Simulation summary

## hydroxylated monoclinic ZrO2(-111) with 4.5 bridging OH nm⁻², reaction C3H9OSi* + H* → C3H10OSi at a full inhibitor layer of (dimethylamino)trimethylsilane (bound by SiMe3(NMe2) + H* → SiC3H9* + C2H7N; 3.0 per nm²), cell footprint 1.33 nm²
r2SCAN+rVV10 results
H–O separation at the saddle point for the bond that forms: 1.13 Å
d_TS(O–H) of the bond cleaved in the reaction: 1.34 Å
d_TS(O–Zr) of the bond cleaved in the reaction: 2.26 Å
lower bound on the imaginary frequency of the transition state: 312 cm^-1
ZPE correction to the barrier: -0.08 eV

## the gas-phase dissociative ionization e⁻ + CH2FCl → CH2F + Cl⁺ + 2 e⁻
CCSD(T)//ωB97X-D3(BJ) results
reaction threshold energy from thermochemistry at 0 K: 16.47 eV

## amorphous In-Ga-Zn oxide (In:Ga:Zn = 2:1:3), Zn atom (bonded to 5 O; 3.57 Å from the defect) at an O vacancy holding one H (charge -1; as H on metal; the missing O was bonded to 2 In and 2 Zn; nearest metals Zn at 1.9 Å, In at 1.9 Å, Zn at 2.3 Å, In at 2.6 Å and Zn at 3.7 Å)
r2SCAN results
remark: such values missed their lab check; a learned potential made the glass; it may ionize in a larger cell; metals trap two of the electrons, and in HSE06 such forms are almost never as stable as charge +1
nuclear quadrupole coupling constant C_Q of ⁶⁷Zn: 15.0 MHz
EFG tensor asymmetry: 0.61

## aqueous acid attack by H3O⁺ on cluster-modeled low-k organosilicate (Si(OSiH3)(OH)2-CH3) with hydrolytic Si-C bond rupture, 3 more waters included explicitly, 1 mol dm⁻³ etchant, proceeds dissociatively
PBE0-D3(BJ)/SMD//B3LYP-D4 results
remark: this method missed its lab check; the change with temperature is unreliable; probably too high, as the hydronium must stay beside the bond
per-bond log10 TST rate (rate in s⁻¹) for 1 M etchant at T = 80 °C: -13.6
per-bond log10 TST rate (rate in s⁻¹) for 1 M etchant at T = 160 °C: -10.5

## monoclinic AuAl [P2_1/m, monoclinic], off-center O_Au, 2e Au sublattice, 1st-neighbour Al at 2.59 Å, β = 92°
r2SCAN results
remark: not checked against measurements
relative formation energy of O (most stable site = 0) under extreme Au-rich conditions, at which a native defect forms at no energy cost: 0.00 eV
relative formation energy of O (most stable site = 0) under extreme Al-rich conditions, at which a native defect forms at no energy cost: 0.00 eV
formation energy above that of the most favorable O site, for chemical potentials at the middle of their allowed range: 0.00 eV

## C15 YIr2 [Fd-3m, cubic], at the r2SCAN equilibrium geometry
HSE06 + Boltzmann transport with a constant relaxation time results
remark: the same calculation in r2SCAN missed its lab check on Hall coefficients for a constant mean free path; the mean Hall coefficient's sign depends on the scattering that is assumed
ordinary R_H (295 K, B → 0): -2.12 ×10⁻¹⁰ m³/C

## F on O's site in amorphous InGaZnO4 of low density (5.53 g/cm³), at an O site originally bonded to Ga at 1.90 Å, Zn at 2.02 Å, In at 2.11 Å, Zn at 2.12 Å, Fermi level at the conduction band minimum, against ½F2 and ½O2
HISS results
remark: a learned potential made the glass; not checked against measurements; one site in one model
energy required to form the defect in charge state +1: -0.48 eV

## neutral Li atom interacting with a neutral Kr atom in vacuum, lowest-energy electronic solution found, vs. two non-interacting atoms
scalar-relativistic MP2 results
remark: not checked against measurements
interaction energy at a separation of 0.1 Å: 7567.5 eV
interaction energy at a separation of 0.125 Å: 5254.7 eV
interaction energy at a separation of 0.15 Å: 3806.6 eV
interaction energy at a separation of 0.2 Å: 2182.1 eV
interaction energy at a separation of 0.25 Å: 1377.5 eV
interaction energy at a separation of 0.3 Å: 940.2 eV

## reaction Se(OH)2(g) + e⁻ → Se(OH)(g) + OH⁻(g)
ωB97M-V//ωB97X-D3(BJ) results
remark: not checked against measurements
reaction threshold energy from thermochemistry at 0 K: 1.14 eV

## a Si dangling bond (backed by three C) near the interface of SiO2 on 4H-SiC(1-100), 0.3 Å into the 4H-SiC from interface 1, Fermi level at the VBM of 4H-SiC, against H2 molecules
HSE06 results
remark: one site in one model; not checked against measurements
formation energy starting from the H-saturated site, charge state q = +1: 0.02 eV
formation energy starting from the H-saturated site, charge state q = 0: 1.59 eV
formation energy starting from the H-saturated site, charge state q = -1: 4.54 eV

## amorphous multicomponent oxide with In, Ga and Zn cations in a mole ratio of 1:3:2, Zn atom (bonded to 4 O; 3.44 Å from the defect) at an O vacancy holding one H (charge +1; as H on metal; the missing O was bonded to 3 Ga and 1 Zn; nearest metals Ga at 1.8 Å, Ga at 2.2 Å, Ga at 2.3 Å, Zn at 2.3 Å and Ga at 2.9 Å)
r2SCAN results
remark: not checked against measurements; a learned potential made the glass; without the cell's charged background, about 0.2 eV higher per unit of positive charge; with the core hole its sign may differ
initial-state Zn 1s core-level shift (CLS) from the mean Zn binding energy in the defect-free film: 0.46 eV
Zn 1s BE shift (initial state only, same atom, defective minus pristine): 0.08 eV

## V_O+H complex in a-InZnO with In:Zn = 2:1, Fermi level at the CBM, ½O2 and ½H2 as reference states, averaged over 5 sites with 3 In and 1 Zn as nearest neighbors
HSE06 results
remark: a learned potential made the glass; not checked against measurements; some of its traps are shallow in r2SCAN, and may ionise in a larger cell
energy required to form the defect in charge state -1: 4.71 eV

## an isolated pair of neutral Mg and In atoms, lowest electronic state found, head-on collision, by centre-of-mass energy
scalar-relativistic PBE0 results
remark: not checked against measurements
minimum internuclear distance at a collision energy of 1 eV: 2.224 Å
minimum internuclear distance at a collision energy of 3 eV: 1.979 Å
minimum internuclear distance at a collision energy of 10 eV: 1.617 Å
minimum internuclear distance at a collision energy of 30 eV: 1.298 Å
minimum internuclear distance at a collision energy of 100 eV: 1.008 Å
minimum internuclear distance at a collision energy of 300 eV: 0.764 Å

## gas-phase reaction VCl3Br → VCl3 + Br
a collision-limit estimate on PBE0-D3(BJ) results
remark: not checked against measurements
log10 of the upper-bound first-order rate constant (s⁻¹) in the high-pressure limit at 200 °C: -8.8
log10 of the upper-bound first-order rate constant (s⁻¹) in the high-pressure limit at 300 °C: -4.4
log10 of the upper-bound first-order rate constant (s⁻¹) in the high-pressure limit at 400 °C: -1.3

## bixbyite In2O3 [Ia-3, cubic], V_In, charge +2, spin 3/2, on the In site with 6 O at a mean 2.19 Å, about C2 symmetry, nucleus: In with 6 O at 2.15 to 2.24 Å, 4.79 Å from the atom with the most spin
HSE06 results
remark: a lower, rearranged state exists; the state is in doubt; the ground state is unsure; the isotropic part lacks core polarization
¹¹⁵In HFC tensor principal value closest to zero: -5.29 MHz
intermediate-magnitude principal value of the ¹¹⁵In hyperfine tensor: -5.47 MHz
largest-magnitude principal value of the ¹¹⁵In hyperfine tensor: -5.79 MHz

## oxygen atom at a regular site near the amorphous Al2O3/amorphous InGaZnO4 interface, 3.9 Å into the amorphous InGaZnO4 from interface 2, total charge +1, reaction: O-H → H on another O, sought towards the channel's middle
r2SCAN results
remark: one path at one site in one model; may include a change elsewhere in the stack; the reactants have a lower arrangement; not checked against measurements
E_a,fwd: 0.17 eV

## gas-phase reaction Sc(iPr-amd)3 → Sc(iPr-amd)2 + iPr-amd, iPr-amd: N,N'-diisopropylacetamidinato
ωB97M-V//PBE0-D3(BJ) results
remark: not checked against measurements
bond dissociation enthalpy at 298 K: 481.0 kJ mol⁻¹
reaction Gibbs free energy at 298 K and 1 bar: 408 kJ mol⁻¹
reaction Gibbs free energy at 500 K and 1 bar: 357 kJ mol⁻¹
reaction Gibbs free energy at 700 K and 1 bar: 306 kJ mol⁻¹

## beta-Si3N4 [P63/m], C on N's site next to C on Si's site, charge -3, on the N site with 3 Si at 1.73 to 1.74 Å
r2SCAN results
atoms-in-molecules (AIM) charge of one nitrogen atom 2.9 Å from the defect's center: -2.31 e
atoms-in-molecules (AIM) charge of one nitrogen atom 3.1 Å from the defect's center: -2.31 e
atoms-in-molecules (AIM) charge of one silicon atom 3.2 Å from the defect's center: 3.08 e
atoms-in-molecules (AIM) charge of one silicon atom 3.3 Å from the defect's center: 3.07 e
atoms-in-molecules (AIM) charge of one nitrogen atom 3.3 Å from the defect's center: -2.31 e
atoms-in-molecules (AIM) charge of one nitrogen atom 3.5 Å from the defect's center: -2.32 e

## WCl5/Si(100)-(2×1)-Cl (one Cl bonded to each dimer atom), adsorbed without dissociation, 0.85/nm²
r2SCAN+rVV10 results
surface preparation energy (distortion to the adsorption geometry): 0.00 eV
energy cost of distorting the adsorbate from its free geometry to its adsorbed geometry: 0.00 eV
interaction term of the adsorption energy, with adsorbate and surface in their deformed geometries: -0.40 eV
E_ads,nl (nonlocal dispersion part of the adsorption energy): -0.29 eV
ZPE change on adsorption: 0.01 eV
highest normal-mode wavenumber of the adsorbate in the harmonic approximation: 419 cm^-1

## wurtzite GaN with B on 8.33% of the cation sites, (0001) film at -3% biaxial strain, one quasi-random Ga44B4N48 cell
r2SCAN+rVV10 results
remark: not checked against measurements
√(C_33^D/ρ): 8.57 km s⁻¹

## WCl5 adsorbed on 4H-SiC(0001), with one H on each top Si atom, coverage 1.02 per nm², intact
r2SCAN+rVV10 results
remark: not checked against measurements
E_slab+ads − E_slab − E_ads,free: -0.36 eV

## ligand redistribution MoCl4(g) + Zn(C2H5)2(g) → Mo(C2H5)Cl3(g) + Zn(C2H5)Cl(g)
ωB97X-D3(BJ) results
r_Mo–C (new bond in product 1): 2.06 Å
first-product Mayer bond order for the newly created Mo–C bond: 1.10
first product's Hirshfeld charge on molybdenum: 0.61 e
length of the newly formed Zn–Cl bond in the second product: 2.11 Å
Zn-Cl Mayer BO (bond formed, product 2): 1.02
partial atomic charge of zinc in the second product (Hirshfeld method): 0.50 e

## tungsten on the indium site with added hydrogen near the interface of a-HfO2 on a-In3GaZn2O8, 1.3 Å into the a-In3GaZn2O8 from interface 1
HSE06 results
remark: one site in one model; this method missed its lab check
Fermi contact coupling of 183W at the atom carrying the most spin, charge state +1: -101.3 MHz

## gaseous Hf(MeCp)Me(OMe), name: methoxo(methyl)(methylcyclopentadienyl)hafnium
ωB97M-V without VV10//ωB97X-D3(BJ) results
remark: not checked against measurements
isotropic static electronic polarizability: 21.2 Å^3